{"formula": "ordered Na0.25Li0.75I", "sg": "R-3m", "xc": "a symmetry test for piezoelectricity", "(e31,f²/ε)_max [GPa]": 0.0, "hydrostatic piezoelectric strain constant [pC/N]": 0.0, "maximum shear piezoelectric coefficient [pC/N]": 0.0, "highest piezoelectric coupling k² for thickness-shear vibration [%]": 0.0}
{"formula": "O5 Si1 Sr1 Ti1", "sg": "C2/c", "xc": "a symmetry test for piezoelectricity", "(e31,f²/ε)_max [GPa]": 0.0, "hydrostatic piezoelectric strain constant [pC/N]": 0.0, "maximum shear piezoelectric coefficient [pC/N]": 0.0, "highest piezoelectric coupling k² for thickness-shear vibration [%]": 0.0}
{"formula": "tetragonal NbO(PO4)", "xc": "a symmetry test for piezoelectricity", "(e31,f²/ε)_max [GPa]": 0.0, "hydrostatic piezoelectric strain constant [pC/N]": 0.0, "maximum shear piezoelectric coefficient [pC/N]": 0.0, "highest piezoelectric coupling k² for thickness-shear vibration [%]": 0.0}
{"formula": "Cs3 F7 Pb2", "sg": "C2/c", "xc": "a symmetry test for piezoelectricity", "(e31,f²/ε)_max [GPa]": 0.0, "hydrostatic piezoelectric strain constant [pC/N]": 0.0, "maximum shear piezoelectric coefficient [pC/N]": 0.0, "highest piezoelectric coupling k² for thickness-shear vibration [%]": 0.0}